{"formula": "zinc-blende AlN", "case": "under 3 GPa", "xc": "DFT-PBEsol", "remark": "doubtful: it includes the strain energy of another functional's geometry", "enthalpy relative to the wurtzite phase [meV per atom]": 22.86}
{"formula": "hexagonal AlSb", "sg": "P63/mmc", "case": "under 0.5 GPa", "xc": "PET-OMat-S (machine-learned potential)", "enthalpy relative to the wurtzite phase [meV per atom]": 180.3}
{"formula": "hexagonal CdS", "sg": "P63/mmc", "case": "under 3 GPa", "xc": "PW91", "remark": "doubtful: it includes the strain energy of another functional's geometry", "enthalpy relative to the wurtzite phase [meV per atom]": 54.36}